DFT results

r²SCAN predicts that diffusion of the Si self-interstitial along the (211) twin boundary in C11b MoSi2 (remark: not checked against measurements) has a segregation energy from the same defect in bulk MoSi2 (negative if bound) of -3.30 eV. r²SCAN gives diffusion of the pair of substitutional Zn and a vacancy on Si sites along the coincidence interface of tetragonal MoSi2(110) with Ti-terminated TiN(111) (domain-matched at 4:9 surface unit cells, 0.1° twist, TiN carrying strains of 0.9% and 0.6%) (remark: this method missed its lab check; an idealized interface; may be too low, as the bulk's cell is small) a segregation energy from the same defect in bulk MoSi2 (negative if bound) of -1.82 eV.